W20AlSi9 in I422 by r2SCAN => net moment 0.0 μB/atom
Ca2PbSnPo3Te in No. 47 by r²SCAN+rVV10 => volume 34 Å³/atom
Fe2Al2Si3 in No. 42 by r2SCAN (remark: the magnetic order is undecided) => largest atomic moment 0.94 μB, magnetisation 0.00 T, size of the spin polarisation at Fermi level 0.00 %, lead of parallel spins over the best other order -211 meV per magnetic atom
SrAuSnF7 in Ima2 by PET-MAD, harmonic, on a structure that the potential relaxed and DFT didn't => lowest optical phonon at Γ (negative if imaginary) by a learned potential -26 cm⁻¹, highest phonon at Γ without the LO shift by a learned potential 633 cm⁻¹, lowest phonon among the waves that double the cell (negative if imaginary) by a learned potential -27 cm⁻¹, most imaginary phonon (negative, or 0 if there is none) by a learned potential -27 cm⁻¹, top of the phonon spectrum by a learned potential 633 cm⁻¹
B26C in No. 111 by SCAN => energy of formation 0.2 eV/atom
Hf3Ti4Fe16In (2 1 1) in No. 215 by r2SCAN => surface energy 2.5 J/m2
MoSe3 in No. 2, NSP calculation by r²SCAN+rVV10 => density 6.63 g/cm³, cohesive energy 3.85 eV/atom, states at Fermi level 0.611 per eV per atom
Zn3MoO5 in Pca21 by r2SCAN => volume 11 Å³/atom
MnCo3 (30-31) in No. 194 by r2SCAN => surface energy 2.0 J/m2
Ce2MnSe4 (1 1 1) in No. 4 by r2SCAN => surface energy 0.5 J/m2
BaNi2Cl6 in No. 14 by r²SCAN+U => density 3.49 g/cm³, energy above competing phases 31 meV/atom
ScGa3O3 in P21/m by r2SCAN => density 5.29 g/cm³, energy above competing phases 193 meV/atom, cohesive energy 4.95 eV/atom, states at Fermi level 0.12 per eV per atom
AlMoPO7 in P21/c by r²SCAN+rVV10 => density 3.68 g/cm³, cohesive energy 5.76 eV/atom
MgMn2CSb in P4/mmm by r2SCAN => density 5.76 g/cm³, energy above competing phases 150 meV/atom, cohesive energy 3.75 eV/atom, states at Fermi level 0.31 per eV per atom
Bi2Ge2S5 in No. 2 by r²SCAN+rVV10 => volume 24 Å³/atom
hexagonal Fe3Sn by r2SCAN => largest atomic moment 2.78 μB, magnetisation 1.64 T, size of the spin polarisation at Fermi level 31 %, lead of parallel spins over the best other order 49 meV per magnetic atom; vs observed: ordered moment = 2.27 μB (D0_19, for Fe, 77 K), saturation magnetisation = 1.48 T (300 K)